[r²SCAN+U] V6O7F5 in #1: B/G = 2.22, longitudinal wave speed c_L = 8.04 km/s, shear wave velocity = 4.27 km/s, Debye sound velocity v_D = 4.77 km/s, T_Debye = 644 K, theoretical minimum κ_L = 1.9 W/m·K
[r²SCAN] Sc2Ti2Ge2N in #139 (remark: metallic, and in good metals electrons carry most of the heat): B/G = 1.83, longitudinal wave speed c_L = 6.58 km/s, shear wave velocity = 3.70 km/s, Debye sound velocity v_D = 4.12 km/s, T_Debye = 482 K, theoretical minimum κ_L = 1.2 W/m·K
[r²SCAN+rVV10] Sn4OS3 in #31: B/G = 1.83, longitudinal wave speed c_L = 3.00 km/s, shear wave velocity = 1.69 km/s, Debye sound velocity v_D = 1.88 km/s, T_Debye = 191 K, theoretical minimum κ_L = 0.42 W/m·K
[r²SCAN+rVV10] C10H10F2O4S2 in #2: B/G = 1.89, longitudinal wave speed c_L = 3.59 km/s, shear wave velocity = 2.00 km/s, Debye sound velocity v_D = 2.23 km/s, T_Debye = 310 K, theoretical minimum κ_L = 0.92 W/m·K
[r²SCAN] PdPt4Ag4 in I4/mmm (remark: metallic, and in good metals electrons carry most of the heat): B/G = 3.30, longitudinal wave speed c_L = 3.94 km/s, shear wave velocity = 1.83 km/s, Debye sound velocity v_D = 2.06 km/s, T_Debye = 243 K, theoretical minimum κ_L = 0.67 W/m·K
[r²SCAN] Ni5Cu3 in #166 (remark: metallic, and in good metals electrons carry most of the heat): B/G = 2.38, longitudinal wave speed c_L = 5.78 km/s, shear wave velocity = 3.00 km/s, Debye sound velocity v_D = 3.36 km/s, T_Debye = 452 K, theoretical minimum κ_L = 1.3 W/m·K
[r²SCAN] ZrNb4Mo in #12 (remark: metallic, and in good metals electrons carry most of the heat): B/G = 5.22, longitudinal wave speed c_L = 4.94 km/s, shear wave velocity = 1.93 km/s, Debye sound velocity v_D = 2.19 km/s, T_Debye = 247 K, theoretical minimum κ_L = 0.71 W/m·K
[r²SCAN+rVV10] BaSb2S4 in #14: B/G = 1.90, longitudinal wave speed c_L = 3.53 km/s, shear wave velocity = 1.96 km/s, Debye sound velocity v_D = 2.19 km/s, T_Debye = 218 K, theoretical minimum κ_L = 0.47 W/m·K
[r²SCAN] Sr3CuIrO6 in C2/c: B/G = 2.07, longitudinal wave speed c_L = 5.20 km/s, shear wave velocity = 2.82 km/s, Debye sound velocity v_D = 3.14 km/s, T_Debye = 390 K, theoretical minimum κ_L = 1.0 W/m·K
[r²SCAN] YCu2Ga2 in #129 (remark: metallic, and in good metals electrons carry most of the heat): B/G = 2.55, longitudinal wave speed c_L = 4.77 km/s, shear wave velocity = 2.42 km/s, Debye sound velocity v_D = 2.71 km/s, T_Debye = 316 K, theoretical minimum κ_L = 0.82 W/m·K
[r²SCAN] Y4Co3Al16 in P4/mmm (remark: metallic, and in good metals electrons carry most of the heat): B/G = 1.32, longitudinal wave speed c_L = 7.03 km/s, shear wave velocity = 4.32 km/s, Debye sound velocity v_D = 4.76 km/s, T_Debye = 548 K, theoretical minimum κ_L = 1.3 W/m·K
[r²SCAN] MgPtSn2 in #63 (remark: metallic, and in good metals electrons carry most of the heat): B/G = 5.21, longitudinal wave speed c_L = 3.53 km/s, shear wave velocity = 1.38 km/s, Debye sound velocity v_D = 1.57 km/s, T_Debye = 168 K, theoretical minimum κ_L = 0.45 W/m·K